Task: estimate the r²SCAN result for ScTi5Sn3 [P63/mcm, #193].
Answer: volume 19.0 Å³/atom

Q: What does r²SCAN give for Mg4HfPd5 [P4/mmm, #123]?
A: The volume is 16.3 Å³/atom.

Q: What does r²SCAN give for Ba4Pd2Al3 [C2/m]?
A: The volume is 31.4 Å³/atom.

Task: estimate the r²SCAN result for Sr2IrZn3Sn4 [P-4m2, #115].
Answer: volume 23.7 Å³/atom

Q: What does r²SCAN give for TaNi2Cu [Pmmn]?
A: The volume is 12.3 Å³/atom.

Task: estimate the r²SCAN result for SmRh3Si2 [P6/mmm, #191].
Answer: volume 16.1 Å³/atom

Task: estimate the r2SCAN+rVV10 result for C18H8BrClF2O3 [P-1, #2].
Answer: volume 11.4 Å³/atom

Q: What does r2SCAN+rVV10 give for Rb4YbI6 [R-3c, #167]?
A: The volume is 44.6 Å³/atom.

Task: estimate the r²SCAN result for Rb6TcF12 [P-1, #2].
Answer: volume 24.3 Å³/atom

Task: estimate the r²SCAN result for CaRu2Zn2C [P4/mmm, #123].
Answer: volume 15.2 Å³/atom

Q: What does r²SCAN give for Y2AuSn [P21/m, #11]?
A: The volume is 26.0 Å³/atom.

Q: What does r2SCAN+rVV10 give for NdBiI6 [C2, #5]?
A: The volume is 44.3 Å³/atom.

Task: estimate the r²SCAN result for SrZn2Al2 [P4/mmm, #123].
Answer: volume 20.4 Å³/atom

Task: estimate the r²SCAN result for ScRh2B3 [Cmcm, #63].
Answer: volume 10.7 Å³/atom

Q: What does r²SCAN give for PbLuCuSe2S [Cmcm]?
A: The volume is 22.4 Å³/atom.

Task: estimate the r²SCAN result for CaAu4Al3 [P4/mmm, #123].
Answer: volume 19.6 Å³/atom